DFT results

Within r2SCAN + Boltzmann transport with electron-phonon scattering, tetragonal NiPdGe [P4/nmm, No. 129] (remark: this method missed its lab check) is found to have a phonon-limited resistivity at 295 K (along a) of 11.2 μΩ cm, a phonon-limited resistivity at 295 K (along c) of 12.0 μΩ cm, a phonon-limited resistivity at 295 K (from the conductivity's mean over directions) of 11.5 μΩ cm and an electron mean free path at 295 K, as ρλ over the phonon-limited resistivity of 23.7 nm. Au2Be [I4/mmm] was studied in r2SCAN + Boltzmann transport (remark: this method missed its lab check), where its phonon-limited resistivity at 295 K (along a) equals 8.22 μΩ cm, its phonon-limited resistivity at 295 K (along c) equals 8.15 μΩ cm and its phonon-limited resistivity at 295 K (averaged over directions) equals 8.19 μΩ cm. Within r2SCAN + Boltzmann transport with electron-phonon scattering, gamma-Nb<sub>4</sub>N<sub>3</sub> [I4/mmm, No. 139] (remark: this method missed its lab check; the phonons aren't converged) is found to have a phonon-limited resistivity at 295 K (along a) of 33.3 μΩ cm, a phonon-limited resistivity at 295 K (along c) of 41.5 μΩ cm, a phonon-limited resistivity at 295 K (from the conductivity's mean over directions) of 35.7 μΩ cm and an electron mean free path at 295 K, as ρλ over the phonon-limited resistivity of 3.01 nm. rhombohedral SrCu<sub>2</sub>Ga [R-3m, No. 166] was studied in r2SCAN + SOC + Boltzmann transport (remark: the same calculation in r2SCAN missed its lab check), where its phonon-limited resistivity at 295 K (along a) equals 9.91 μΩ cm, its phonon-limited resistivity at 295 K (along c) equals 96.6 μΩ cm and its phonon-limited resistivity at 295 K (averaged over directions) equals 14.1 μΩ cm. bcc cesium was studied in r2SCAN + Boltzmann transport with electron-phonon scattering, where its phonon-limited resistivity at 295 K equals 9.32 μΩ cm and its electron mean free path at 295 K, as ρλ over the phonon-limited resistivity equals 33.7 nm. CuAl2-type Zr<sub>2</sub>Ni was studied in r2SCAN + Boltzmann transport with electron-phonon scattering (remark: this method missed its lab check), where its phonon-limited resistivity at 295 K (along a) equals 75.3 μΩ cm, its phonon-limited resistivity at 295 K (along c) equals 102 μΩ cm, its phonon-limited resistivity at 295 K (from the conductivity's mean over directions) equals 82.5 μΩ cm and its electron mean free path at 295 K, as ρλ over the phonon-limited resistivity equals 1.78 nm. Within RPBE + Boltzmann transport with electron-phonon scattering, face-centered tetragonal indium is found to have a phonon-limited resistivity at 295 K (along a) of 11.3 μΩ cm, a phonon-limited resistivity at 295 K (along c) of 11.4 μΩ cm, a phonon-limited resistivity at 295 K (from the conductivity's mean over directions) of 11.3 μΩ cm and an electron mean free path at 295 K, as ρλ over the phonon-limited resistivity of 7.10 nm. Within r2SCAN + SOC + Boltzmann transport, α-molybdenum disilicide (remark: the same calculation in r2SCAN missed its lab check) is found to have a phonon-limited resistivity at 295 K (along a) of 18.2 μΩ cm, a phonon-limited resistivity at 295 K (along c) of 12.2 μΩ cm and a phonon-limited resistivity at 295 K (averaged over directions) of 15.7 μΩ cm. anti-NiAs-type rhodium monoboride was studied in RPBE + Boltzmann transport (remark: the same calculation in r2SCAN missed its lab check), where its phonon-limited resistivity at 295 K (along a) equals 9.53 μΩ cm, its phonon-limited resistivity at 295 K (along c) equals 6.37 μΩ cm and its phonon-limited resistivity at 295 K (averaged over directions) equals 8.18 μΩ cm. Nb<sub>2</sub>CP MAX phase was studied in r2SCAN + Boltzmann transport with electron-phonon scattering (remark: this method missed its lab check), where its phonon-limited resistivity at 295 K (along a) equals 19.0 μΩ cm, its phonon-limited resistivity at 295 K (along c) equals 16.2 μΩ cm, its phonon-limited resistivity at 295 K (from the conductivity's mean over directions) equals 18.0 μΩ cm and its electron mean free path at 295 K, as ρλ over the phonon-limited resistivity equals 6.90 nm. monoclinic Al<sub>8</sub>Mo<sub>3</sub> [C2/m, No. 12] was studied in r2SCAN + Boltzmann transport (remark: this method missed its lab check; it has a gap in HSE06, so may be no metal), where its phonon-limited resistivity at 295 K (xx, along a) equals 180 μΩ cm, its phonon-limited resistivity at 295 K (yy, along b) equals 364 μΩ cm, its phonon-limited resistivity at 295 K (zz) equals 175 μΩ cm, its phonon-limited resistivity at 295 K (xz) equals -41.8 μΩ cm and its phonon-limited resistivity at 295 K (averaged over directions) equals 204 μΩ cm. Within RPBE + Boltzmann transport, D019 MoRh<sub>3</sub> (remark: the same calculation in r2SCAN missed its lab check) is found to have a phonon-limited resistivity at 295 K (along a) of 21.1 μΩ cm, a phonon-limited resistivity at 295 K (along c) of 21.0 μΩ cm and a phonon-limited resistivity at 295 K (averaged over directions) of 21.1 μΩ cm. Within RPBE + Boltzmann transport with electron-phonon scattering, orthorhombic scandium monogermanide (ScGe) [Cmcm, No. 63] (unit cell chosen so that c < a < b) (remark: the same calculation in r2SCAN missed its lab check) is found to have a phonon-limited resistivity at 295 K (along a) of 65.7 μΩ cm, a phonon-limited resistivity at 295 K (along b) of 35.3 μΩ cm, a phonon-limited resistivity at 295 K (along c) of 11.9 μΩ cm, a phonon-limited resistivity at 295 K (from the conductivity's mean over directions) of 23.5 μΩ cm and an electron mean free path at 295 K, as ρλ over the phonon-limited resistivity of 7.48 nm. Within PBEsol + Boltzmann transport, tetragonal Mg<sub>2</sub>Rh [I4/mmm, No. 139] (remark: the same calculation in r2SCAN missed its lab check) is found to have a phonon-limited resistivity at 295 K (along a) of 6.85 μΩ cm, a phonon-limited resistivity at 295 K (along c) of 5.06 μΩ cm and a phonon-limited resistivity at 295 K (averaged over directions) of 6.13 μΩ cm. Within RPBE + Boltzmann transport, Ni2In3 [P-3m1] (remark: the same calculation in r2SCAN missed its lab check) is found to have a phonon-limited resistivity at 295 K (along a) of 8.33 μΩ cm, a phonon-limited resistivity at 295 K (along c) of 12.5 μΩ cm and a phonon-limited resistivity at 295 K (averaged over directions) of 9.38 μΩ cm. Within PBEsol + Boltzmann transport, cubic PdAl [P2<sub>1</sub>3, No. 198] (remark: the same calculation in r2SCAN missed its lab check) is found to have a phonon-limited resistivity at 295 K of 13.4 μΩ cm, a phonon-limited resistivity at 373 K of 17.4 μΩ cm and a phonon-limited resistivity at 673 K of 32.1 μΩ cm. MgZr2 [R-3m] was studied in PBEsol + Boltzmann transport with electron-phonon scattering (remark: the same calculation in r2SCAN missed its lab check), where its phonon-limited resistivity at 295 K (along a) equals 42.2 μΩ cm, its phonon-limited resistivity at 295 K (along c) equals 70.4 μΩ cm, its phonon-limited resistivity at 295 K (from the conductivity's mean over directions) equals 48.7 μΩ cm and its electron mean free path at 295 K, as ρλ over the phonon-limited resistivity equals 3.66 nm. Within r2SCAN + Boltzmann transport, Pd2B [Pnnm] (remark: this method missed its lab check) is found to have a phonon-limited resistivity at 295 K (along a) of 10.3 μΩ cm, a phonon-limited resistivity at 295 K (along b) of 7.65 μΩ cm, a phonon-limited resistivity at 295 K (along c) of 22.8 μΩ cm and a phonon-limited resistivity at 295 K (averaged over directions) of 11.0 μΩ cm. L12 CuAu<sub>3</sub> was studied in PBEsol + Boltzmann transport with electron-phonon scattering (remark: the same calculation in r2SCAN missed its lab check), where its phonon-limited resistivity at 295 K equals 4.85 μΩ cm and its electron mean free path at 295 K, as ρλ over the phonon-limited resistivity equals 22.5 nm. trigonal Pd<sub>2</sub>In<sub>3</sub> [P-3m1, No. 164] was studied in RPBE + Boltzmann transport (remark: the same calculation in r2SCAN missed its lab check), where its phonon-limited resistivity at 295 K (along a) equals 11.3 μΩ cm, its phonon-limited resistivity at 295 K (along c) equals 17.9 μΩ cm and its phonon-limited resistivity at 295 K (averaged over directions) equals 12.9 μΩ cm. Within RPBE + Boltzmann transport, D022 niobium trialuminide (D0₂₂ phase) (remark: the same calculation in r2SCAN missed its lab check) is found to have a phonon-limited resistivity at 295 K (along a) of 27.5 μΩ cm, a phonon-limited resistivity at 295 K (along c) of 22.5 μΩ cm and a phonon-limited resistivity at 295 K (averaged over directions) of 25.6 μΩ cm. orthorhombic Ti<sub>3</sub>B<sub>4</sub> [Immm, No. 71] was studied in PBEsol + Boltzmann transport (remark: the same calculation in r2SCAN missed its lab check), where its phonon-limited resistivity at 295 K (along a) equals 7.99 μΩ cm, its phonon-limited resistivity at 295 K (along b) equals 15.7 μΩ cm, its phonon-limited resistivity at 295 K (along c) equals 18.0 μΩ cm and its phonon-limited resistivity at 295 K (averaged over directions) equals 12.3 μΩ cm. Within RPBE + Boltzmann transport with electron-phonon scattering, Heusler ScCu<sub>2</sub>Ga [Fm-3m, No. 225] (remark: the same calculation in r2SCAN missed its lab check) is found to have a phonon-limited resistivity at 295 K of 20.2 μΩ cm and an electron mean free path at 295 K, as ρλ over the phonon-limited resistivity of 6.45 nm. L12 YPt<sub>3</sub> [Pm-3m, No. 221] was studied in r2SCAN + Boltzmann transport with electron-phonon scattering (remark: this method missed its lab check), where its phonon-limited resistivity at 295 K equals 14.2 μΩ cm and its electron mean free path at 295 K, as ρλ over the phonon-limited resistivity equals 7.66 nm.